Simulation summary

At the SevenNet-l3i5 (machine-learned potential) level, a (111)-oriented L12 AlNi3 surface (6.1-Å-thick slab) shows a surface energy of 1.96 J/m².
According to HSEsol, zinc-blende HgTe has a calculated band gap of 0.00 eV. As measured, it has a band gap of 0.0 eV (zincblende, 298 K, zero-gap, direct).
According to DFT (PBEsol), the (11-20) surface of HgZn4S5 (R3m) (3.8 Å film) has an ionization potential of 5.99 eV.
According to DFT (PBEsol), a (010)-oriented TiGeO4 surface (Cmmm, #65) (6.4-Å-thick slab) has an electron affinity of 6.05 eV.
According to PBE+D3(BJ), a neutral missing Al atom (site 1 of 2) in ordered Ga0.5Al0.5As (R3m, #160) (32-atom supercell, elemental reference states) (remark: doubtful: it includes the strain energy of another functional's geometry) has a formation energy of 3.80 eV.
According to PBE+D3(BJ), Ta2PdN3Br3 (Cm, #8) has a calculated widest gap near the Fermi level of 0.573 eV and a calculated gap between filled and empty levels of 0.573 eV.
According to DFT (PBEsol), a (110)-oriented β-NiH surface (9.1-Å-thick slab) has a density of states within about 0.2 eV of the Fermi level of 0.613 states/eV per atom.
According to DFT (PBE), GeO2 (C2/m, #12) has a lattice constant a of 11.33 Å, a lattice constant b of 3.738 Å, a lattice constant c of 6.644 Å, a density of 5.124 g/cm³, a mean distance to the nearest neighbour of 1.818 Å and a β of the conventional cell of 105.5 °. Experiment gives GeO2 (amorphous) a density of 3.65 g/cm³ (293 K).
At the PET-OMAD-S (machine-learned potential) level, MoTiN2 (P-6m2, #187) shows a bulk modulus of 297 GPa.
According to PBE0@PBE, a (10-10)-oriented wurtzite AlP surface (P63mc, #186) (10.1-Å-thick slab) has an electron affinity of 3.27 eV.
According to PBE+D3(BJ), Bi on the Hf site (next to 6 Se) in HfSeS (P-3m1, #164) (1/12 substitution) has a substitution energy of 4.09 eV.
According to PBE0@PBE, neutral antisite Se on the S sublattice in GeSSe (C2, #5) (cell size N_atoms = 36) has a calculated widest gap near the Fermi level of 3.143 eV and a calculated gap between filled and empty levels of 3.143 eV.